Relaxed structures from a DFT study of Ag at the coincidence interface of Mo(110) with N-terminated WC-type TaN(0001)

They can include metastable forms and reference structures, such as a clean host or a free molecule. Learned potentials proposed many of the starting structures, and made any amorphous part.

A slab (AgMo88N56Ta42), relaxed in r2SCAN with the first 43 atoms held:
187
Lattice="0 7.7175 0 -13.6428 0 0 0 0 34.03" pbc="T T F"
Ta -7.311 0.34 13.397
Ta -13.247 1.516 13.412
Ta -2.503 2.002 13.376
Ta -5.38 2.527 13.371
Ta -8.296 3.112 13.43
Ta -0.578 4.255 13.393
Ta -3.467 4.739 13.373
Ta -6.343 5.292 13.394
Ta -12.262 6.477 13.447
Ta -1.54 6.986 13.381
Ta -4.421 7.488 13.366
Ta -10.272 0.92 13.471
Ta -11.268 3.704 13.487
Ta -9.288 5.874 13.455
N -6.949 1.996 14.668
N -7.91 4.771 14.691
N -5.987 6.945 14.685
N -8.869 7.511 14.684
N -12.034 0.483 14.808
N -1.248 0.929 14.797
N -4.09 1.382 14.767
N -9.873 2.564 14.752
N -13.005 3.226 14.801
N -2.207 3.646 14.785
N -5.044 4.138 14.751
N -0.305 5.943 14.792
N -3.147 6.373 14.777
N -10.993 5.407 14.867
Mo -2.553 1.939 16.229
Mo -5.4 2.187 16.242
Mo -0.736 4.326 16.245
Mo -3.5 4.634 16.224
Mo -1.613 6.983 16.233
Mo -4.436 7.294 16.222
Mo -13.432 1.659 16.27
Mo -9.119 4.539 16.331
Mo -6.352 4.677 16.347
Mo -12.505 6.724 16.314
Mo -10.798 1.793 16.408
Mo -8.129 2.03 16.39
Mo -9.86 7.12 16.394
Mo -7.203 7.239 16.376
Mo -11.783 4.179 16.456
N -1.131 0.95 6.516
N -4.055 1.507 6.497
N -6.982 2.057 6.526
N -12.826 3.149 6.546
N -2.105 3.709 6.506
N -5.031 4.264 6.503
N -7.957 4.81 6.542
N -0.157 5.908 6.531
N -3.08 6.467 6.499
N -6.007 7.02 6.512
N -11.853 0.389 6.556
N -9.905 2.597 6.564
N -10.879 5.35 6.565
N -8.931 7.562 6.554
Ta -2.456 2.038 7.529
Ta -5.387 2.591 7.528
Ta -3.432 4.796 7.523
Ta -6.365 5.345 7.542
Ta -1.482 6.997 7.541
Ta -4.409 7.552 7.521
Ta -7.343 0.381 7.556
Ta -10.27 0.921 7.597
Ta -13.18 1.476 7.572
Ta -8.321 3.134 7.576
Ta -11.241 3.677 7.599
Ta -0.509 4.237 7.556
Ta -9.296 5.886 7.59
Ta -12.211 6.434 7.587
N -1.173 0.915 9.124
N -4.109 1.458 9.103
N -7.05 2.009 9.132
N -2.151 3.668 9.113
N -5.091 4.213 9.109
N -8.026 4.767 9.15
N -0.197 5.879 9.139
N -3.129 6.421 9.105
N -6.071 6.968 9.118
N -11.9 0.367 9.166
N -9.968 2.568 9.173
N -12.867 3.125 9.156
N -10.934 5.325 9.175
N -8.999 7.526 9.162
Ta -7.361 0.352 10.521
Ta -13.203 1.473 10.535
Ta -2.483 2.011 10.493
Ta -5.409 2.554 10.493
Ta -8.336 3.112 10.542
Ta -0.533 4.226 10.519
Ta -3.458 4.762 10.489
Ta -6.385 5.311 10.509
Ta -1.508 6.977 10.504
Ta -4.433 7.515 10.486
Ta -10.284 0.916 10.566
Ta -11.256 3.676 10.572
Ta -9.31 5.872 10.558
Ta -12.229 6.434 10.555
N -4.101 1.441 11.929
N -2.164 3.663 11.944
N -5.073 4.197 11.937
N -3.132 6.407 11.932
N -6.044 6.954 11.939
N -11.914 0.385 12.007
N -1.191 0.92 11.956
N -7.022 2.002 11.95
N -9.959 2.572 12.016
N -12.885 3.146 11.994
N -8.001 4.765 11.974
N -10.94 5.336 12.027
N -0.218 5.893 11.973
N -8.981 7.523 11.99
Mo -0.85 0.585 18.502
Mo -6.303 0.711 18.499
Mo -3.578 0.69 18.475
Mo -1.768 3.198 18.495
Mo -7.238 3.281 18.496
Mo -4.486 3.28 18.483
Mo -13.59 5.705 18.542
Mo -8.165 5.826 18.529
Mo -2.669 5.806 18.481
Mo -5.4 5.856 18.481
Mo -11.799 0.553 18.595
Mo -9.058 0.662 18.606
Mo -12.711 3.114 18.617
Mo -9.97 3.196 18.625
Mo -10.878 5.729 18.606
Mo -2.697 1.954 20.735
Mo -3.604 4.542 20.722
Mo -4.505 7.118 20.744
Mo -1.794 7.09 20.745
Mo -13.615 1.924 20.769
Mo -10.867 1.919 20.81
Mo -8.123 1.939 20.783
Mo -5.417 1.98 20.753
Mo -11.791 4.491 20.804
Mo -9.029 4.499 20.793
Mo -6.313 4.547 20.761
Mo -0.891 4.51 20.762
Mo -12.704 7.061 20.78
Mo -9.945 7.068 20.803
Mo -7.212 7.101 20.772
Mo -11.792 0.643 22.992
Mo -3.615 0.641 22.985
Mo -0.886 0.644 22.976
Mo -9.039 0.652 23.006
Mo -6.328 0.65 23.007
Mo -12.706 3.22 22.984
Mo -9.953 3.218 23.011
Mo -7.22 3.234 23.024
Mo -4.512 3.221 22.988
Mo -1.8 3.223 22.971
Mo -13.616 5.791 22.979
Mo -10.873 5.794 23.003
Mo -8.134 5.799 23.013
Mo -5.412 5.795 22.997
Mo -2.713 5.794 22.982
Mo -13.602 1.939 25.215
Mo -5.398 1.927 25.237
Mo -2.673 1.92 25.214
Mo -10.882 1.95 25.215
Mo -11.79 4.521 25.227
Mo -9.063 4.527 25.238
Mo -3.626 4.509 25.246
Mo -0.877 4.504 25.199
Mo -7.229 7.048 25.221
Mo -12.7 7.084 25.226
Mo -9.969 7.105 25.231
Mo -1.777 7.065 25.207
Mo -8.122 1.947 25.264
Mo -6.317 4.517 25.266
Mo -4.518 7.085 25.262
Mo -3.442 0.681 27.291
Mo -4.486 3.12 27.296
Mo -7.305 3.252 27.291
Mo -1.763 3.258 27.334
Mo -8.215 5.782 27.306
Mo -2.6 5.778 27.333
Mo -11.785 0.633 27.376
Mo -9.187 0.688 27.353
Mo -0.832 0.693 27.355
Mo -12.701 3.243 27.352
Mo -10.002 3.2 27.36
Mo -10.856 5.783 27.351
Mo -0.001 5.824 27.355
Ag -6.286 0.494 27.62

A slab (AgMo88N56Ta42), relaxed in r2SCAN with the first 43 atoms held:
187
Lattice="0 7.7175 0 -13.6428 0 0 0 0 34.03" pbc="T T F"
Ta -7.311 0.34 13.397
Ta -13.247 1.516 13.412
Ta -2.503 2.002 13.376
Ta -5.38 2.527 13.371
Ta -8.296 3.112 13.43
Ta -0.578 4.255 13.393
Ta -3.467 4.739 13.373
Ta -6.343 5.292 13.394
Ta -12.262 6.477 13.447
Ta -1.54 6.986 13.381
Ta -4.421 7.488 13.366
Ta -10.272 0.92 13.471
Ta -11.268 3.704 13.487
Ta -9.288 5.874 13.455
N -6.949 1.996 14.668
N -7.91 4.771 14.691
N -5.987 6.945 14.685
N -8.869 7.511 14.684
N -12.034 0.483 14.808
N -1.248 0.929 14.797
N -4.09 1.382 14.767
N -9.873 2.564 14.752
N -13.005 3.226 14.801
N -2.207 3.646 14.785
N -5.044 4.138 14.751
N -0.305 5.943 14.792
N -3.147 6.373 14.777
N -10.993 5.407 14.867
Mo -2.553 1.939 16.229
Mo -5.4 2.187 16.242
Mo -0.736 4.326 16.245
Mo -3.5 4.634 16.224
Mo -1.613 6.983 16.233
Mo -4.436 7.294 16.222
Mo -13.432 1.659 16.27
Mo -9.119 4.539 16.331
Mo -6.352 4.677 16.347
Mo -12.505 6.724 16.314
Mo -10.798 1.793 16.408
Mo -8.129 2.03 16.39
Mo -9.86 7.12 16.394
Mo -7.203 7.239 16.376
Mo -11.783 4.179 16.456
N -1.13 0.949 6.517
N -4.055 1.506 6.498
N -6.982 2.056 6.526
N -12.826 3.148 6.546
N -2.104 3.708 6.506
N -5.03 4.263 6.503
N -7.956 4.809 6.542
N -0.157 5.907 6.531
N -3.079 6.466 6.499
N -6.007 7.019 6.512
N -11.853 0.388 6.557
N -9.904 2.596 6.564
N -10.878 5.349 6.565
N -8.931 7.561 6.554
Ta -2.457 2.037 7.529
Ta -5.387 2.59 7.528
Ta -3.432 4.795 7.524
Ta -6.365 5.344 7.542
Ta -1.482 6.996 7.541
Ta -4.41 7.552 7.521
Ta -7.344 0.38 7.556
Ta -10.27 0.921 7.597
Ta -13.181 1.476 7.572
Ta -8.321 3.133 7.576
Ta -11.241 3.676 7.599
Ta -0.509 4.236 7.557
Ta -9.296 5.885 7.591
Ta -12.211 6.433 7.587
N -1.173 0.915 9.124
N -4.11 1.458 9.104
N -7.05 2.009 9.132
N -2.151 3.668 9.113
N -5.091 4.213 9.109
N -8.026 4.768 9.15
N -0.197 5.879 9.139
N -3.129 6.421 9.105
N -6.071 6.968 9.118
N -11.9 0.367 9.166
N -9.968 2.568 9.173
N -12.867 3.125 9.156
N -10.934 5.325 9.175
N -8.999 7.526 9.162
Ta -7.361 0.352 10.521
Ta -13.203 1.473 10.536
Ta -2.483 2.011 10.493
Ta -5.409 2.554 10.493
Ta -8.336 3.112 10.542
Ta -0.534 4.226 10.519
Ta -3.458 4.762 10.489
Ta -6.385 5.311 10.509
Ta -1.508 6.977 10.504
Ta -4.433 7.515 10.487
Ta -10.284 0.916 10.566
Ta -11.256 3.676 10.572
Ta -9.31 5.872 10.558
Ta -12.229 6.434 10.555
N -4.101 1.441 11.929
N -2.164 3.663 11.944
N -5.073 4.197 11.937
N -3.132 6.407 11.933
N -6.044 6.954 11.939
N -11.914 0.385 12.007
N -1.191 0.92 11.956
N -7.023 2.002 11.95
N -9.959 2.572 12.016
N -12.886 3.145 11.994
N -8.001 4.765 11.974
N -10.94 5.336 12.027
N -0.218 5.894 11.973
N -8.982 7.523 11.99
Mo -0.848 0.585 18.499
Mo -6.308 0.71 18.497
Mo -3.576 0.686 18.474
Mo -1.765 3.197 18.494
Mo -7.244 3.28 18.496
Mo -4.486 3.279 18.48
Mo -13.589 5.701 18.545
Mo -8.168 5.826 18.527
Mo -2.666 5.803 18.476
Mo -5.402 5.853 18.477
Mo -11.803 0.547 18.595
Mo -9.064 0.658 18.606
Mo -12.706 3.109 18.621
Mo -9.975 3.191 18.626
Mo -10.876 5.725 18.612
Mo -2.691 1.95 20.733
Mo -5.419 1.98 20.739
Mo -3.604 4.537 20.726
Mo -4.506 7.119 20.731
Mo -1.788 7.081 20.741
Mo -13.613 1.914 20.778
Mo -10.866 1.914 20.827
Mo -8.131 1.939 20.791
Mo -11.798 4.482 20.808
Mo -9.039 4.495 20.804
Mo -6.323 4.544 20.759
Mo -0.885 4.506 20.76
Mo -12.702 7.055 20.782
Mo -9.957 7.06 20.807
Mo -7.217 7.1 20.769
Mo -3.606 0.641 22.944
Mo -11.791 0.638 23.019
Mo -9.043 0.649 23.022
Mo -0.882 0.638 22.98
Mo -6.333 0.654 22.986
Mo -12.707 3.21 23.007
Mo -9.971 3.214 23.011
Mo -7.226 3.226 23.013
Mo -4.514 3.214 22.965
Mo -1.802 3.216 22.976
Mo -13.616 5.786 22.998
Mo -10.878 5.789 23.018
Mo -8.142 5.796 23.011
Mo -5.433 5.779 22.982
Mo -2.702 5.789 22.958
Mo -13.618 1.935 25.242
Mo -10.883 1.891 25.245
Mo -8.178 1.92 25.234
Mo -5.423 1.949 25.193
Mo -2.69 1.938 25.192
Mo -9.041 4.488 25.204
Mo -3.627 4.524 25.223
Mo -0.89 4.512 25.216
Mo -9.962 7.045 25.249
Mo -7.19 7.066 25.242
Mo -4.491 7.081 25.15
Mo -1.796 7.093 25.225
Mo -11.789 4.482 25.253
Mo -6.318 4.486 25.259
Mo -12.706 7.081 25.255
Mo -3.679 0.654 27.315
Mo -12.765 3.24 27.338
Mo -4.441 3.249 27.291
Mo -1.823 3.222 27.339
Mo -8.269 5.622 27.331
Mo -10.912 5.783 27.333
Mo -2.712 5.815 27.318
Mo -8.898 0.34 27.402
Mo -11.794 0.642 27.354
Mo -0.895 0.645 27.354
Mo -0.008 5.791 27.354
Mo -6.725 1.629 27.486
Mo -5.865 6.994 27.496
Ag -9.779 3.053 27.625

A slab (AgMo88N56Ta42), relaxed in r2SCAN with the first 43 atoms held:
187
Lattice="0 7.7175 0 -13.6428 0 0 0 0 34.03" pbc="T T F"
Ta -7.311 0.34 13.397
Ta -13.247 1.516 13.412
Ta -2.503 2.002 13.376
Ta -5.38 2.527 13.371
Ta -8.296 3.112 13.43
Ta -0.578 4.255 13.393
Ta -3.467 4.739 13.373
Ta -6.343 5.292 13.394
Ta -12.262 6.477 13.447
Ta -1.54 6.986 13.381
Ta -4.421 7.488 13.366
Ta -10.272 0.92 13.471
Ta -11.268 3.704 13.487
Ta -9.288 5.874 13.455
N -6.949 1.996 14.668
N -7.91 4.771 14.691
N -5.987 6.945 14.685
N -8.869 7.511 14.684
N -12.034 0.483 14.808
N -1.248 0.929 14.797
N -4.09 1.382 14.767
N -9.873 2.564 14.752
N -13.005 3.226 14.801
N -2.207 3.646 14.785
N -5.044 4.138 14.751
N -0.305 5.943 14.792
N -3.147 6.373 14.777
N -10.993 5.407 14.867
Mo -2.553 1.939 16.229
Mo -5.4 2.187 16.242
Mo -0.736 4.326 16.245
Mo -3.5 4.634 16.224
Mo -1.613 6.983 16.233
Mo -4.436 7.294 16.222
Mo -13.432 1.659 16.27
Mo -9.119 4.539 16.331
Mo -6.352 4.677 16.347
Mo -12.505 6.724 16.314
Mo -10.798 1.793 16.408
Mo -8.129 2.03 16.39
Mo -9.86 7.12 16.394
Mo -7.203 7.239 16.376
Mo -11.783 4.179 16.456
N -1.132 0.951 6.516
N -4.057 1.507 6.497
N -6.984 2.057 6.525
N -12.827 3.149 6.546
N -2.106 3.71 6.506
N -5.033 4.264 6.503
N -7.958 4.81 6.542
N -0.159 5.909 6.531
N -3.081 6.467 6.499
N -6.009 7.02 6.511
N -11.854 0.39 6.556
N -9.906 2.597 6.564
N -10.88 5.351 6.565
N -8.933 7.562 6.554
Ta -2.457 2.038 7.529
Ta -5.388 2.59 7.528
Ta -3.433 4.795 7.523
Ta -6.365 5.345 7.541
Ta -1.482 6.997 7.54
Ta -4.41 7.552 7.521
Ta -7.344 0.381 7.556
Ta -10.271 0.921 7.597
Ta -13.181 1.476 7.571
Ta -8.321 3.134 7.575
Ta -11.241 3.677 7.599
Ta -0.509 4.237 7.556
Ta -9.297 5.886 7.59
Ta -12.211 6.434 7.587
N -1.173 0.915 9.123
N -4.109 1.458 9.103
N -7.05 2.009 9.131
N -2.151 3.669 9.113
N -5.091 4.213 9.109
N -8.025 4.768 9.149
N -0.197 5.879 9.139
N -3.129 6.421 9.105
N -6.071 6.968 9.117
N -11.899 0.367 9.166
N -9.968 2.568 9.173
N -12.867 3.125 9.156
N -10.934 5.325 9.175
N -8.999 7.526 9.162
Ta -7.361 0.352 10.521
Ta -13.203 1.473 10.535
Ta -2.483 2.011 10.493
Ta -5.409 2.554 10.493
Ta -8.336 3.112 10.542
Ta -0.533 4.226 10.519
Ta -3.458 4.762 10.489
Ta -6.385 5.311 10.508
Ta -1.508 6.977 10.503
Ta -4.433 7.515 10.486
Ta -10.284 0.916 10.566
Ta -11.256 3.676 10.572
Ta -9.31 5.872 10.558
Ta -12.229 6.434 10.555
N -4.101 1.441 11.929
N -2.164 3.663 11.943
N -5.073 4.197 11.937
N -3.132 6.407 11.933
N -6.044 6.954 11.938
N -11.914 0.385 12.007
N -1.191 0.92 11.956
N -7.023 2.002 11.95
N -9.958 2.572 12.016
N -12.885 3.145 11.994
N -8.001 4.765 11.974
N -10.94 5.336 12.027
N -0.218 5.894 11.973
N -8.981 7.523 11.99
Mo -0.846 0.588 18.5
Mo -6.308 0.711 18.495
Mo -3.573 0.688 18.475
Mo -1.763 3.2 18.491
Mo -7.24 3.282 18.496
Mo -4.48 3.281 18.486
Mo -13.585 5.705 18.544
Mo -8.165 5.827 18.525
Mo -2.664 5.806 18.479
Mo -5.399 5.858 18.476
Mo -11.801 0.556 18.596
Mo -9.06 0.658 18.607
Mo -12.706 3.115 18.619
Mo -9.971 3.194 18.626
Mo -10.878 5.73 18.613
Mo -2.691 1.944 20.733
Mo -5.418 1.978 20.725
Mo -3.604 4.54 20.723
Mo -4.502 7.124 20.729
Mo -1.782 7.086 20.73
Mo -13.621 1.93 20.786
Mo -10.862 1.915 20.818
Mo -8.124 1.948 20.796
Mo -11.788 4.489 20.814
Mo -9.033 4.502 20.795
Mo -0.884 4.506 20.76
Mo -6.322 4.553 20.753
Mo -12.702 7.062 20.785
Mo -9.949 7.07 20.798
Mo -7.213 7.099 20.78
Mo -4.526 3.196 22.92
Mo -2.691 5.824 22.93
Mo -11.787 0.645 23.01
Mo -6.32 0.644 22.99
Mo -9.041 0.656 23.024
Mo -3.61 0.655 22.953
Mo -0.878 0.651 22.976
Mo -12.7 3.216 22.999
Mo -9.958 3.222 23.026
Mo -7.225 3.218 23.018
Mo -1.808 3.237 22.991
Mo -13.619 5.799 22.986
Mo -10.873 5.791 23.015
Mo -8.142 5.798 23.013
Mo -5.412 5.774 23.006
Mo -13.612 1.938 25.23
Mo -2.669 1.891 25.206
Mo -5.402 1.983 25.248
Mo -11.791 4.52 25.23
Mo -6.391 4.495 25.244
Ag -3.625 4.502 25.215
Mo -0.83 4.503 25.228
Mo -1.805 7.047 25.225
Mo -12.706 7.091 25.242
Mo -7.231 7.091 25.222
Mo -4.529 7.105 25.24
Mo -10.879 1.943 25.258
Mo -8.134 1.92 25.271
Mo -9.036 4.489 25.265
Mo -9.964 7.084 25.25
Mo -9.046 0.586 27.337
Mo -6.284 0.605 27.35
Mo -10.079 3.222 27.348
Mo -1.885 3.242 27.293
Mo -8.148 5.84 27.326
Mo -5.399 5.855 27.265
Mo -11.806 0.61 27.366
Mo -3.606 0.674 27.398
Mo -0.873 0.703 27.369
Mo -12.67 3.213 27.379
Mo -13.615 5.8 27.369
Mo -10.888 5.786 27.362
Mo -2.59 5.909 27.424
Mo -4.465 3.006 27.452

A slab (AgMo89N56Ta42), relaxed in r2SCAN with the first 43 atoms held:
188
Lattice="0 7.7175 0 -13.6428 0 0 0 0 34.03" pbc="T T F"
Ta -7.311 0.34 13.397
Ta -13.247 1.516 13.412
Ta -2.503 2.002 13.376
Ta -5.38 2.527 13.371
Ta -8.296 3.112 13.43
Ta -0.578 4.255 13.393
Ta -3.467 4.739 13.373
Ta -6.343 5.292 13.394
Ta -12.262 6.477 13.447
Ta -1.54 6.986 13.381
Ta -4.421 7.488 13.366
Ta -10.272 0.92 13.471
Ta -11.268 3.704 13.487
Ta -9.288 5.874 13.455
N -6.949 1.996 14.668
N -7.91 4.771 14.691
N -5.987 6.945 14.685
N -8.869 7.511 14.684
N -12.034 0.483 14.808
N -1.248 0.929 14.797
N -4.09 1.382 14.767
N -9.873 2.564 14.752
N -13.005 3.226 14.801
N -2.207 3.646 14.785
N -5.044 4.138 14.751
N -0.305 5.943 14.792
N -3.147 6.373 14.777
N -10.993 5.407 14.867
Mo -2.553 1.939 16.229
Mo -5.4 2.187 16.242
Mo -0.736 4.326 16.245
Mo -3.5 4.634 16.224
Mo -1.613 6.983 16.233
Mo -4.436 7.294 16.222
Mo -13.432 1.659 16.27
Mo -9.119 4.539 16.331
Mo -6.352 4.677 16.347
Mo -12.505 6.724 16.314
Mo -10.798 1.793 16.408
Mo -8.129 2.03 16.39
Mo -9.86 7.12 16.394
Mo -7.203 7.239 16.376
Mo -11.783 4.179 16.456
Ag -11.461 2.065 4.873
N -11.814 0.42 6.526
N -1.111 0.941 6.522
N -4.051 1.504 6.494
N -6.968 2.064 6.516
N -9.879 2.612 6.529
N -12.777 3.127 6.517
N -2.088 3.698 6.504
N -5.018 4.266 6.501
N -7.935 4.823 6.531
N -0.124 5.904 6.523
N -3.075 6.46 6.496
N -5.992 7.02 6.505
N -8.907 7.594 6.549
N -10.831 5.354 6.558
Ta -7.323 0.386 7.542
Ta -2.449 2.025 7.53
Ta -5.377 2.594 7.528
Ta -3.415 4.785 7.527
Ta -6.354 5.346 7.541
Ta -1.476 6.974 7.545
Ta -4.392 7.549 7.52
Ta -10.268 0.921 7.635
Ta -13.204 1.461 7.62
Ta -8.316 3.143 7.556
Ta -11.252 3.696 7.638
Ta -0.503 4.221 7.562
Ta -9.291 5.904 7.576
Ta -12.217 6.436 7.588
N -1.17 0.916 9.134
N -4.105 1.456 9.104
N -7.047 2.01 9.128
N -12.873 3.129 9.149
N -2.149 3.67 9.117
N -5.088 4.21 9.109
N -8.027 4.766 9.146
N -0.202 5.879 9.143
N -3.125 6.42 9.107
N -6.072 6.966 9.116
N -11.905 0.364 9.157
N -9.97 2.57 9.16
N -10.947 5.32 9.181
N -9.012 7.526 9.167
Ta -7.361 0.352 10.517
Ta -13.203 1.473 10.541
Ta -2.483 2.011 10.495
Ta -5.409 2.553 10.492
Ta -8.334 3.113 10.536
Ta -0.535 4.227 10.519
Ta -3.458 4.762 10.49
Ta -6.385 5.311 10.507
Ta -1.508 6.977 10.506
Ta -4.433 7.514 10.486
Ta -10.285 0.916 10.568
Ta -11.257 3.676 10.574
Ta -9.312 5.871 10.555
Ta -12.231 6.433 10.554
N -4.101 1.441 11.929
N -7.023 2.002 11.948
N -2.164 3.663 11.944
N -5.074 4.196 11.936
N -3.133 6.407 11.933
N -6.045 6.954 11.937
N -11.914 0.385 12.008
N -1.192 0.92 11.957
N -9.957 2.573 12.016
N -12.886 3.146 11.995
N -8.001 4.765 11.971
N -10.939 5.337 12.027
N -0.217 5.894 11.973
N -8.981 7.522 11.989
Mo -0.847 0.587 18.5
Mo -6.305 0.713 18.494
Mo -3.575 0.688 18.474
Mo -1.767 3.2 18.495
Mo -7.24 3.283 18.494
Mo -4.484 3.281 18.48
Mo -13.59 5.704 18.544
Mo -8.165 5.828 18.525
Mo -2.665 5.806 18.477
Mo -5.4 5.856 18.477
Mo -11.803 0.552 18.596
Mo -9.061 0.662 18.605
Mo -12.706 3.114 18.62
Mo -9.974 3.196 18.625
Mo -10.878 5.73 18.612
Mo -5.416 1.984 20.74
Mo -2.688 1.956 20.735
Mo -3.601 4.542 20.729
Mo -4.501 7.123 20.733
Mo -1.786 7.088 20.745
Mo -13.617 1.925 20.777
Mo -10.868 1.92 20.819
Mo -8.128 1.943 20.788
Mo -11.797 4.488 20.811
Mo -9.035 4.502 20.796
Mo -6.318 4.549 20.76
Mo -0.881 4.512 20.762
Mo -12.701 7.065 20.787
Mo -9.953 7.064 20.802
Mo -7.216 7.102 20.769
Mo -11.792 0.644 23.009
Mo -3.605 0.649 22.954
Mo -0.881 0.649 22.986
Mo -9.044 0.659 23.005
Mo -6.321 0.658 22.98
Mo -12.701 3.218 23.009
Mo -9.966 3.226 23.009
Mo -7.221 3.245 23.009
Mo -4.508 3.221 22.973
Mo -1.799 3.224 22.983
Mo -13.619 5.793 22.999
Mo -10.868 5.795 23.018
Mo -8.139 5.81 23.014
Mo -5.427 5.789 22.982
Mo -2.694 5.796 22.965
Mo -13.611 1.941 25.245
Mo -8.147 1.927 25.179
Mo -5.435 1.957 25.212
Mo -2.692 1.957 25.199
Mo -11.788 4.506 25.249
Mo -3.624 4.543 25.223
Mo -0.879 4.517 25.234
Mo -9.965 7.064 25.23
Mo -7.198 7.072 25.235
Mo -4.496 7.095 25.157
Mo -1.797 7.108 25.241
Mo -10.865 1.912 25.264
Mo -9.027 4.483 25.252
Mo -6.317 4.513 25.267
Mo -12.702 7.08 25.251
Mo -3.688 0.712 27.341
Mo -9.956 3.156 27.327
Mo -1.814 3.238 27.341
Mo -4.413 3.292 27.314
Mo -8.25 5.707 27.336
Mo -2.717 5.861 27.312
Mo -11.785 0.619 27.365
Mo -8.98 0.566 27.36
Mo -0.891 0.682 27.356
Mo -12.674 3.239 27.362
Mo -10.863 5.778 27.355
Mo -0.004 5.783 27.358
Mo -6.755 1.777 27.519
Mo -5.883 7.174 27.528
